| compound | symmetry | system | functional | remark | result |
|---|---|---|---|---|---|
| Si(100)(2×1) with two F atoms per dimer (one on each Si) | - | etch step (*Si)2(*SiF)SiF + Cl2(g) → (*Si)2SiClF + *SiClF (Cl2 breaking the Si-Si dimer bond), simulation cell of 1.18 nm² | r2SCAN+rVV10 | so low a frequency is only rough | lower bound on the imaginary frequency of the transition state 94 cm-1 |
| beta-Si₃N₄ | P6₃/m, #176 | S incorporated on the N sublattice, net charge -3, C1 with pseudo-Cs symmetry | r2SCAN | - | average distance between the defect S atom and 2 neighboring Si atoms 2.240 Å; total spin magnetic moment 0 μ_B |
| o-HfO₂ | Pca2₁, #29 | Si–vacancy complex (Si_Hf–V_O), net charge -1, electron spin 1/2, host O site with 3 bonds to Hf averaging 2.10 Å, symmetry close to C1 | r2SCAN on HSE06 geometries | the electron may be partly the host's own | net spin magnetization summed over all Hf sites 0.20 electrons; net spin magnetization summed over all O sites 0.31 electrons; net spin magnetization summed over all Si sites 0.49 electrons |
| one He atom on free-standing monolayer 1H-MoS2 with a vacancy of one Mo and all its six S neighbours | - | at the transition state for passing through | r2SCAN+rVV10 | within the noise | imaginary vibrational frequency along the pathway with the membrane atoms frozen 47 cm-1 |
| MoP | P-6m2, #187 | Ga diffusing by the vacancy mechanism, occupying the Mo lattice site, associated with a missing Mo atom | RPBE on r2SCAN geometries | not checked against measurements; a structure wasn't relaxed in its final electronic state; activation energies built on it missed their lab check | barrier to migration parallel to the (001) plane 3.53 eV; upper-bound activation energy for migration in three dimensions 4.76 eV; highest transition-state energy among the impurity hops, referenced to the ground-state impurity–vacancy complex 3.53 eV |
| HfZrO4 | Pc | Al on Zr's site next to Ti on Hf's site, polar orthorhombic phase, Hf and Zr in alternate (001) planes, charge 0, spin 1/2, about C1 symmetry, nucleus: Ti with 7 O at 1.89 to 2.60 Å, part of the defect, 3.21 Å from the atom with the most spin | PBEsol on HSE06 geometries | transition-metal guests' couplings missed their lab check; a lower, rearranged state exists | ⁴⁷Ti isotropic hyperfine coupling constant 0.39 MHz; dipolar hyperfine constant T for ⁴⁷Ti (A∥ = a_iso + 2T) -0.18 MHz |
| dissociation of adsorbed CH₃NCH₂ into adsorbed CH₃NCH and H on the Al/Ru-terminated RuAl(110) surface | - | - | optB88-vdW//rev-vdW-DF2 | the same calculation in rev-vdW-DF2 missed its lab check | forward activation barrier from the adsorbed reactant 0.03 eV; transition-state energy relative to the gas-phase reactant -1.77 eV |
| AlF₃(ads) → AlF₂(ads) + F(ads) on the Pt(111) surface | - | - | harmonic transition-state theory on optB88-vdW//rev-vdW-DF2 | the same calculation in rev-vdW-DF2 missed its lab check on barriers | base-10 logarithm of the forward reaction rate constant in s⁻¹ at 200 °C -0.6; base-10 logarithm of the forward reaction rate constant in s⁻¹ at 300 °C 1.7; base-10 logarithm of the forward reaction rate constant in s⁻¹ at 400 °C 3.4; log10 of the reverse rate constant in s⁻¹ at 300 °C, per site at unit coverages 12.0; common logarithm of the reaction probability per molecule striking the surface from the gas at 300 °C -5.0 |
| amorphous oxide with a metal composition of In:Ga:Zn = 2:3:1 | - | Ga atom (neighbours O at 1.80, 1.82, 1.90 and 1.92 Å; nearest metal In at 3.00 Å), pristine, quenched model 3 | HSE06 ΔSCF on r2SCAN geometries | not checked against measurements; a learned potential made the glass | Ga 2p core-level shift (CLS) from the mean Ga binding energy in the pristine film 0.05 eV |
| the transition state of the gas-phase protolysis Ti(N(CH3)2)3Cp + CH3OH → Ti(N(CH3)2)2(CH3O)Cp + HN(CH3)2 | - | singlet path | ωB97X-D3(BJ) | - | magnitude of the imaginary vibrational frequency 634 cm-1; sum of Hirshfeld atomic charges Σq over the fragment from reactant 1 0.07 e |
| trivalent Ge center back-bonded to two Ge atoms and one O atom near the Ge(001)/GeO₂ interface | - | 0.9 Å into the Ge from interface 1, total charge 0, reaction: Ge-F + H2O → Ge-OH + HF | RPBE + transition-state theory with a kT/h prefactor | one path at one site in one model; not checked against measurements | order of magnitude, log10(k/s⁻¹), of the forward rate with zero-point vibrational energy correction at 125 °C 4.7; order of magnitude, log10(k/s⁻¹), of the forward rate with zero-point vibrational energy correction at 400 °C 8.3; log10 of the reverse-reaction rate per second with zero-point vibrational energy correction, 125 °C 4.5; log10 of the reverse-reaction rate per second with zero-point vibrational energy correction, 400 °C 8.2 |
| single W atom adsorbed on Cu(110) at a biaxial strain of −3% | - | - | transition-state theory on PBEsol with r2SCAN+rVV10's prefactor | not checked against measurements; the adatom is metastable, as it's lower once it enters or rearranges the surface; the adatom is partly embedded, or the surface buckles under it; the prefactor is assumed, and may be tenfold off; only a scale, as the barrier is under 3 kT | surface exchange rate per path for the adatom at 400 °C 4e+11 s⁻¹ |
| Pd on Ru's site in amorphous Ru72B28 | - | mean over sites | PBEsol on r2SCAN geometries | not checked against measurements; a learned potential made the glass; some hops differ from the host atom's; sites were chosen for an easy hop of the host's atom | Eb(solute–V_Ru), neighbouring pair, positive for attraction 0.35 eV |
| amorphous In-Ga-Zn oxide (In:Ga:Zn = 3:2:1) | - | Zn atom (bonded to 4 O at 1.95 to 1.97 Å), defect-free, quenched sample 3 | HSE06 on r2SCAN geometries | such values missed their lab check; a learned potential made the glass; the sign means little, as η is near 1 | QCC C_Q for Zn-67 -9.9 MHz |
| single interstitial K atom in a-Sc₂O₃ | - | charge state +1, EF at midgap, averaged over the lowest-energy site of each cell | DD-PBE0 on r2SCAN geometries | not checked against measurements; a learned potential made the glass | incorporation energy relative to an isolated K atom -1.44 eV |
| clean (100) surface of TiN | - | N atom (in C2H6N; bonded to 2 C, and to Ti of the surface) of the adsorbed product of the step ZrCp(NMe2)3 → Zr(C5H5)(NMe2)2* + NMe2*, adsorbate coverage of 0.86 per nm² | PBEsol ΔSCF on r2SCAN+rVV10 geometries | not checked against measurements; the program warned about the relaxation's electronic state; the product may have lower forms; the hole is probably overscreened in this small cell | core-level N 1s binding-energy shift (relative to N bonded to 2 C and Zr in gaseous ZrCp(NMe2)3, a mean over 3 such atoms, after adding the adsorbate-free surface's work function) -2.05 eV |
| amorphous oxide with a metal composition of In:Ga:Zn = 1:1:2 | - | O atom (neighbours Ga at 1.79 Å (which has 4 O), Ga at 1.80 Å (4 O)), quenched structure 7, no defects, broadening of 1 eV, energy axis shifted so the ZnO peak matches experiment | r2SCAN with half a core hole | not checked against measurements; a learned potential made the glass | O K-edge absorption cross section at the 1st of 2 peaks 1.11 Mb; O K-edge XAS peak cross-section (peak 2 of 2) 0.77 Mb |
| SiC | F-43m, #216 | uniaxial tension along [100] superimposed on a constant hydrostatic pressure of 8 GPa, other stress components relaxed, stress and strain relative to the hydrostatic state | RPBE | not checked against measurements | ideal tensile strength (first maximum of the true stress) 98.2 GPa; engineering strain at the peak of the tensile stress–strain curve 32.5 % |
| amorphous In-Ga-Zn oxide (In:Ga:Zn = 1:4:1) | - | O atom (bonded to 1 In and 2 Ga; 3.49 Å from the defect) (the lower in coupling of 2 such) at interstitial H (charge -1; as a hydroxyl; nearest metals Ga at 2.3 Å, Ga at 2.5 Å, Ga at 2.5 Å, Ga at 2.9 Å and In at 3.3 Å) | HSE06 on r2SCAN geometries | such values missed their lab check; a learned potential made the glass; metals trap two of the electrons, and in HSE06 such forms are almost never as stable as charge +1; includes a lasting rearrangement of the glass | ¹⁷O quadrupole coupling C_Q (eQV_zz/h) 4.77 MHz |
| hexagonal BN | - | O–O complex (O_N–O_N), at the measured lattice, charge 0, C1 symmetry, atom: the defect's O with the longer distance to its nearest B, with 2 B as neighbours | r2SCAN | - | single-atom spring constant k_max along the stiffest direction with all other atoms clamped 53.1 eV/Å²; on-site IFC (intermediate axis, other atoms fixed) 28.1 eV/Å²; self-force constant along the softest principal axis with the rest of the lattice frozen 6.30 eV/Å² |
| cubic diamond (C) | - | Mo substitutional, charge -1, spin 1/2, about D2d symmetry, nucleus: C with 4 C at 1.50 to 1.56 Å, 2.57 Å from the atom with the most spin, mean of 4 alike | PBEsol on HSE06 geometries | - | A_iso(¹³C) 53.3 MHz; dipolar ¹³C hyperfine coupling constant T (A∥ = a_iso + 2T) 2.23 MHz; Voronoi spin population of the atom 0.022 electrons |
| SrTiO₃ glass | - | reaction Ti-O + H2 → Ti-H + H-O of one molecule with one Ti-O bond, for cleavage of one typical 1.99 Å bond between the Ti under attack (bound to 5 O) and the departing O (bound to 2 Ti and 2 Sr, at 86°, 97° and 101° to that bond) | rev-vdW-DF2 on r2SCAN+rVV10 geometries | the same calculation in r2SCAN+rVV10 missed its lab check on reaction energies; a learned potential made the glass; other bonds change too; the search is unsure in glasses with a metal; reducing the cations instead may be far more favourable | ΔEr with respect to the isolated gas molecule and the empty glass host (exothermic if < 0) 1.31 eV |
| Ti₂AlC | P6₃/mmc, #194 | bound F–vacancy pair, with the vacancy on the Ti site,, F–Ti coordination number 3, V_Ti rearranged to V_Al + Al_Ti, vacancy E_f included, reference states: F₂(g) and elemental Ti | RPBE on rescaled r2SCAN geometries | not checked against measurements | E_sol (no ZPE) -0.15 eV; dissolution energy with r2SCAN zero-point correction -0.12 eV |
| single Sn adatom on the Fe(100) surface | - | - | RPBE | - | minimum adatom–Fe distance at the TS of the lowest-barrier hop 2.57 Å; height above the topmost atom of the clean surface at the saddle point of the lowest-barrier hop 1.77 Å; Bader charge at the saddle point of the lowest-barrier hop 0.01 e; magnitude of the adatom's Hirshfeld spin moment at the transition state of the lowest-barrier hop 0.19 μ_B |
| unsupported (001) nanosheet comprising 6 cationic layers of m-Hf₀.₅Zr₀.₅O₂ (P21/c) | - | Hf and Zr on alternating planes, 2×1 lateral cell, bare faces, 2 Ga_Hf + 1 V_O in each 53 Å² cell, dopants at the film centre | PBEsol on r2SCAN+rVV10 geometries | not checked against measurements; the doped film is only metastable | Ga solution energy with β-Ga₂O₃ as the Ga source and monoclinic HfO₂ as the sink 0.804 eV per Ga |
| an O vacancy with added NH near the interface of amorphous HfO2 on amorphous SiO2 | - | 1.2 Å into the amorphous HfO2 from interface 1 | HSE06 | one site in one model; a metastable level; its depth differs with its charge; this method missed its lab check | Fermi level above the amorphous HfO₂ VBM at which charge states +1 and 0 have equal formation energy 0.98 eV |
| reaction HI* → H* + I* on Mo(110) precovered with 1.7 PhEt per nm² | - | 1.75 nm² cell, PhEt: ethylbenzene | RPBE//rev-vdW-DF2 | not checked against measurements; the search may have missed a lower arrangement of the layer | reaction energy E_rxn, non-interacting separate adsorbates -2.57 eV |
| carbon on the silicon site near the interface of SiO₂ with the polar faces of 4H-SiC (model 3) | - | interface 1, 4H-SiC (0001) (Si face)/amorphous SiO₂, d = 1.7 Å into the SiO₂, site bonded to 4 O atoms | TASK | one site in one model; a metastable level in HSE06; the same calculation in HSE06 missed its lab check | position of the -1/-2 charge transition level relative to the valence-band maximum of 4H-SiC 1.24 eV |
| inward hopping of C atoms at the stepped (10-15) facet of Ru | - | 1.0 C atoms per nm², from the lowest-energy adsorption site to the lowest-energy subsurface site at depth ≤ 2.15 Å | RPBE + harmonic transition-state theory on rescaled rev-vdW-DF2 geometries and vibrations | the same calculation in rev-vdW-DF2 missed its lab check; a lower route may have been missed | log₁₀ rate constant (s⁻¹) at 200 °C 3.7; log₁₀ rate constant (s⁻¹) at 300 °C 5.3; log₁₀ rate constant (s⁻¹) at 400 °C 6.4 |
| hydroxylated rutile SnO₂(110) with 4.7 on-top OH and 4.7 bridging OH per square nanometre | - | reaction O-SnMe(NMe2)2* + H2O → O-SnMe(NMe2)(OH)* + HNMe2 (co-reactant's ligand exchange; following O-H* + SnMe(NMe2)3 → O-SnMe(NMe2)2* + HNMe2; the grafted Sn is bonded to one O and one OH of the surface), A = 1.29 nm² per surface cell | r2SCAN+rVV10 | not checked against measurements; sensitive to the slab's thickness | E_ads of the unreacted molecule (negative = bound) -0.72 eV; energy of reaction between isolated reactants and isolated products -0.45 eV |
| Mo₃Al | Pm-3n, #223 | Cr₃Si prototype, fully relaxed shear in the (011)[100] slip system | r2SCAN | - | Cauchy shear stress at 1.4% shear strain 1.57 GPa; Cauchy shear stress at 3.5% shear strain 3.90 GPa; Cauchy shear stress at 7% shear strain 7.71 GPa; Cauchy shear stress at 10.5% shear strain 11.4 GPa; Cauchy shear stress at 14% shear strain 14.8 GPa; Cauchy shear stress at 17.5% shear strain 17.8 GPa |
| Sn2 cluster on Ir(111) | - | lowest-energy geometry found, no chemical reaction with the support | PBEsol | the same calculation in r2SCAN+rVV10 missed its lab check; the program warned about an electronic state | binding energy per atom relative to free atoms (positive = bound) 5.02 eV |